Computed values

Formula  Space group  System  Method  Remark  Result
am-InGaZnO₄  -  Ga atom (bonded to 4 O at 1.80 to 1.91 Å), defect-free, quenched sample 2  r2SCAN with semicore states  such values missed their lab check; a learned potential made the glass  quadrupole interaction constant C_Q of the ⁷¹Ga nucleus 30.0 MHz
vacancy-compensated Mg-doped HfO₂ in the antipolar Pbca structure, 3.12% Mg on cation sites, 1.56% V_O on O sites  -  clamped to the polar phase's (001) plane at 0% biaxial strain, in its own lowest orientation, one quasi-random Hf31MgO63 cell  r2SCAN+rVV10  not checked against measurements  smallest of the three pseudocubic lattice parameters 5.015 Å; intermediate edge length of the pseudocubic cell 5.047 Å; longest pseudocubic lattice parameter 5.223 Å
amorphous In-Ga-Zn oxide (In:Ga:Zn = 2:2:1)  -  O atom (bonded to 2 In and 1 Ga; 2.34 Å from the defect) at interstitial H (charge +1; as a hydroxyl; nearest metals In at 2.6 Å, In at 2.8 Å, In at 2.9 Å, In at 3.0 Å and Ga at 3.1 Å)  HSE06 on r2SCAN geometries  such values missed their lab check; a learned potential made the glass  oxygen-17 quadrupolar coupling C_Q 6.23 MHz
interstitial F in amorphous In2O3  -  at a site where it rests at charge -1 as a fluoride ion, with F bonded to In at 2.29 Å, In at 2.31 Å, In at 2.35 Å, Fermi level at the conduction band minimum, against ½F2  DD-PBE0  a learned potential made the glass; not checked against measurements; one site in one model  formation energy at charge -1 -3.14 eV
amorphous 2:1:3 indium-gallium-zinc oxide  -  In atom (with a share of the trapped electrons; neighbours O at 2.16, 2.17, 2.23, 2.28 and 2.31 Å; nearest metal Ga at 2.87 Å; 2.14 Å from the defect) at an O vacancy (charge 0; the missing O was bonded to 2 In, 1 Ga and 1 Zn; nearest metals Ga at 1.7 Å, In at 2.1 Å, In at 2.4 Å, Zn at 2.7 Å and Zn at 2.9 Å)  r2SCAN ΔSCF  not checked against measurements; a learned potential made the glass; it may ionize in a larger cell  In 3d core-level binding energy shift relative to the In average in the defect-free film -0.68 eV
Pca2_1 HfO₂:(Y,Si) with 12.5% Y and 6.25% Si on the cation sublattice and 3.12% charge-compensating V_O on the O sublattice  -  stress-free, one quasi-random Hf26Y4Si2O62 cell  LDA  not checked against measurements  K_VRH 172 GPa; VRH shear modulus 86 GPa
pristine amorphous HfO₂  -  MoOCl4 adsorbed, 1.19 nm² cell  r2SCAN+rVV10  one patch of a glass that a learned potential made; the adsorbed molecule has a nearly broken bond  d(Mo_ads–O_surf), shortest 1.79 Å; d(Cl_ads–Hf_surf), shortest 2.46 Å; d(O_ads–Hf_surf), shortest 2.30 Å; adsorption-induced elongation of the molecule's longest-stretched Mo-Cl bond 24 %; Q_Bader(adsorbate) -0.48 e
the gas-phase dissociation GeCl2(OH)2 → GeCl(OH)2 + Cl  -  -  PBE0-D3(BJ)//ωB97X-D3(BJ)  not checked against measurements  bond dissociation energy at 0 K 3.92 eV
amorphous 4:2:3 indium-gallium-zinc oxide  -  Zn atom (bonded to 5 O; to 4 O without the defect; 3.63 Å from the defect) at interstitial H (charge -1; as a hydroxyl; nearest metals Ga at 2.2 Å, Zn at 2.2 Å, Ga at 2.5 Å, Zn at 2.6 Å and In at 3.1 Å)  LAK on r2SCAN geometries  such values missed their lab check; a learned potential made the glass; metals trap two of the electrons, and in HSE06 such forms are almost never as stable as charge +1; includes a lasting rearrangement of the glass  ⁶⁷Zn quadrupolar coupling constant C_Q 24.6 MHz
midpoint of the 1/6[112̄](111) slip path in a random fcc Cu₀.₅Pd₀.₅ alloy  -  without segregation  r2SCAN  rough  dilatation normal to the fault 0.06 Å
bare Si(100), with buckled dimers (p(2×2))  -  band of the rock of CH3 bonded to C (mixed with the C-C stretch of CH3 bonded to C; rock of CH3 bonded to N; the 4th highest in wavenumber of 4 such; 2 modes per cell) at the reacting site after the step Hf(NEtMe)4 → Hf(NEtMe)3* + NEtMe*, 1.2 nm² cell  r2SCAN+rVV10  not checked against measurements; this method's intensities are noisy on Si and Ge, and weak ones by twofold or more; the product may have lower forms  IR intensity per cell with the field normal to the surface 19 km/mol
gas-phase reaction Al(C2H5)2F → Al(C2H5)(CH2)F + CH3  -  -  a collision-limit estimate on ωB97M-V//PBE0-D3(BJ) with Lindemann falloff  not checked against measurements  log₁₀ kub (s⁻¹), upper bound at T = 300 °C and p(N₂) = 100 Pa -12.7
AlH₃* on Co(0001)  -  -  detailed balance with unit sticking on r2SCAN+rVV10//rev-vdW-DF2  the same calculation in rev-vdW-DF2 missed its lab check on binding energies; some starts fell apart, so it may be short-lived  log₁₀ of the desorption rate coefficient in s⁻¹ at 200 °C -10.5; log₁₀ of the desorption rate coefficient in s⁻¹ at 300 °C -5.8; log₁₀ of the desorption rate coefficient in s⁻¹ at 400 °C -2.6
Si–N bond cleavage in SiH₃-NHSiH₃ (H-rich nitride or polysilazane model cluster) via acidic hydrolysis with aqueous H₃O⁺  -  3 further explicit waters, etchant at 1 mol/L, associative path  PBE0-D3(BJ)/SMD//B3LYP-D4  this method missed its lab check; no saddle was found, so a constrained structure stands in for it  G(TS1) − G(separated reactants) for Si–O formation at 25 °C 38.2 kJ/mol; relative Gibbs energy of TS2 (Si-N cleavage and H transfer, 25 °C, separated reactants = 0) 32.0 kJ/mol
dehydrated amorphous SiO₂ with strained, exposed Si sites and 1.4 free OH/nm²  -  O atom (in C4H8O; bonded to C, and to Si of the surface) of reacted butanal (inserted into a surface Si-O bond), coverage 0.69 per nm²  r2SCAN on r2SCAN+rVV10 geometries  one small patch, and a learned potential made the glass; the surface is metastable, as it has a lower form; other products may be lower  Bader effective charge of oxygen in the ground state -1.40 e; O Bader charge (core-hole state, incl. hole charge) -0.79 e; increase in the adsorbate's Bader electron population with the core hole (an overestimate of the charge transfer) 0.25
hydrogen-free a-SiOC containing 9 at.% carbon (Si₄₂C₁₀O₆₄ cell)  -  one CH4 molecule, at one cell's bottleneck, in a ring of 8 Si, 2 C and 6 O atoms, centred 1.42 Å from the nearest atom of the undisturbed glass, closest contact H to O 2.03 Å, at the transition state  r2SCAN+rVV10  the glass is a bond-switching model  highest harmonic frequency from the guest-only partial Hessian 3310 cm^-1; 2nd highest harmonic frequency of the guest (host atoms fixed) 3250 cm^-1; rigid-host harmonic frequency ω of guest mode 3 (in descending order of frequency) 3190 cm^-1; 4th highest harmonic eigenfrequency of the guest with the glass immobilised 3080 cm^-1; 5th highest harmonic eigenfrequency of the guest with the glass immobilised 1630 cm^-1; 6th highest harmonic eigenfrequency of the guest with the glass immobilised 1550 cm^-1
P on S's site beside a vacancy of S across the layer in free-standing monolayer 2H-WS₂  -  -  rev-vdW-DF2  not checked against measurements  E_bind for neutral pair from neutral constituents (> 0 is attractive) 0.07 eV
one boron atom replacing a host atom in the outermost atomic plane of the stepped (321) face of molybdenum  -  -  r2SCAN+rVV10 on rescaled rev-vdW-DF2 geometries  the same calculation in rev-vdW-DF2 missed its lab check on pure metals  E_subst for B replacing Mo, with μ(B) = E(BH₃, gas) − (3/2)E(H₂, gas) and μ(Mo) = E(solid Mo) per atom -1.63 eV; segregation energy relative to the equivalent site 4.0 Å below the surface (negative if this site is favored) -2.77 eV
wurtzite gallium nitride  P6₃mc, #186  Ga vacancy, charge -3, no free-carrier scattering, averaged over directions  r2SCAN + T-matrix and Boltzmann transport  this method missed its lab check on dopants that give free carriers; the defect's scattering is probably a little low; a lower structure may have been missed; this charge state may not be the stable one  kL (300 K, defect conc. 1e17 cm⁻³) 240 W m-1 K-1; κ_lat(300 K) at a defect concentration of 1×10¹⁸ cm⁻³ 233 W m-1 K-1; kL (300 K, defect conc. 1e19 cm⁻³) 189 W m-1 K-1; kph (300 K, defect conc. 1e20 cm⁻³) 89.0 W m-1 K-1; κph (T = 300 K, n_def = 1 × 10²¹ cm⁻³) 28.2 W m-1 K-1
Hhfac adsorbed on Al-terminated θ-CuAl2(001)  -  Hhfac: hexafluoroacetylacetone (enol)  RPBE//rev-vdW-DF2  the same calculation in rev-vdW-DF2 missed its lab check  Ead (negative = bound) -1.39 eV; reaction energy of formation from gaseous H₂O, CH₄, HF and H₂ 9.94 eV
regular Ga-O bonding site near the all-amorphous interface of Al₂O₃ on In₃GaZn₂O₈  -  0.4 Å into the amorphous Al2O3 from interface 1, total charge 0, reaction: Ga-O + HF → Ga-F + H-O  RPBE  one path at one site in one model; the end is hardly a minimum; not checked against measurements  reaction energy (negative = exothermic) 0.37 eV
Be₂Zr  P6/mmm, #191  -  PBEsol  not checked against measurements; the lattice has imaginary phonons at 295 K in one or more functionals  ballistic conductance per unit area across the (0001) plane 0.946 ×10¹⁵ S/m²; ballistic conductance per unit area across the (101̄0) plane 0.633 ×10¹⁵ S/m²; ballistic conductance per unit area across the (112̄0) plane 0.657 ×10¹⁵ S/m²; ballistic conductance per unit area across the (101̄1) plane 0.833 ×10¹⁵ S/m²; ⟨G/A⟩ in the ballistic limit, averaged over all plane normals 0.767 ×10¹⁵ S/m²
gas-phase reaction MoHCl3 → MoCl2 + HCl  -  -  ωB97M-V//PBE0-D3(BJ)  not checked against measurements; spin-contaminated; the products need a change of spin  enthalpy of activation at 298 K (one step) 241.3 kJ/mol; one-step activation free energy at 298 K and 1 bar 233 kJ/mol; one-step activation free energy at 500 K and 1 bar 228 kJ/mol; one-step activation free energy at 700 K and 1 bar 224 kJ/mol
fluorinated rutile GeO2(110), with 5.6 terminal F and 5.6 bridging F per nm²  -  surface O atom (bonded to 3 Ge; 3.7 Å below the surface's top heavy atom; one of 6 alike)  HSE06 ΔSCF on r2SCAN+rVV10 geometries  its lab check passed, but had no case like this  O 1s binding energy (referenced to the vacuum level, calibrated to one measured line) 539.26 eV; O 1s core-level shift with respect to the substrate line -0.15 eV
amorphous In-Ga-Zn oxide (In:Ga:Zn = 1:2:1)  -  O atom (bonded to 2 In and 2 Ga; 2.37 Å from the defect) at an O vacancy holding two H (charge +2; as one H on metal and a hydroxyl; the missing O was bonded to 2 In, 1 Ga and 1 Zn; nearest metals Zn at 2.0 Å, Ga at 2.1 Å, In at 2.5 Å, In at 2.9 Å and Ga at 3.2 Å)  r2SCAN  not checked against measurements; a learned potential made the glass; without the cell's charged background, about 0.2 eV higher per unit of positive charge; with the core hole its sign may differ  O 1s BE shift (initial state only) vs. mean O BE of the defect-free film 0.37 eV; initial-state ΔBE(O 1s) vs. the same atom without the defect 0.39 eV
zinc-blende InSb  F-43m  As on Sb's site  r2SCAN+rVV10 with HSE06 band edges  this method missed its lab check  single stable charge state of the dopant 0.00 e
gaseous VI2  -  name: vanadium diiodide  ωB97X-D3(BJ)  -  distance from the vanadium centre to a ligand iodine atom 2.541 Å; iodine–vanadium–iodine angle 180 °
an isolated pair of neutral Ti and Pt atoms  -  lowest electronic state found, classical scattering by the repulsive part of the potential, by centre-of-mass energy  scalar-relativistic LDA  not checked against measurements  diffusion cross section at 100 eV 4.05 Å²; diffusion cross section at 300 eV 2.67 Å²; diffusion cross section at 1000 eV 1.54 Å²; diffusion cross section at 3000 eV 0.831 Å²
an isolated pair of neutral Li and K atoms  -  lowest electronic state found, head-on collision, by centre-of-mass energy  scalar-relativistic LDA  not checked against measurements  minimum internuclear distance at a collision energy of 1000 eV 0.2432 Å; minimum internuclear distance at a collision energy of 3000 eV 0.1282 Å
aqueous cleavage of the Si-O bond of Si(OSiH3)2(CH3)-OSiH3 (a cluster model of a low-k organosilicate) by HO2⁻ (keeping its O-O bond)  -  3 further explicit waters, etchant at 1 mol/L, associative path  LC-ωPBE-D3(BJ)/SMD//B3LYP-D4  this method missed its lab check; the change with temperature is unreliable  decadic logarithm of the Eyring–Polanyi rate per bond in s⁻¹ at 80 °C with etchant at 1 mol dm⁻³ 1.8
the product complex of the gas-phase ligand exchange NbF5 + AlI3 → NbF4I + AlFI2  -  singlet  r2SCAN-D4//ωB97X-D3(BJ)  not checked against measurements  enthalpy at 298 K with respect to the infinitely separated reactants -125.5 kJ/mol
an extra Ni atom in amorphous Si3N4  -  charge +2, mean over cells' lowest sites  r2SCAN  a learned potential made the glass; the guest binds to a flaw of the glass in some cells  QTAIM charge of Ni 1.07 e; total spin moment of the cell 2 Bohr magnetons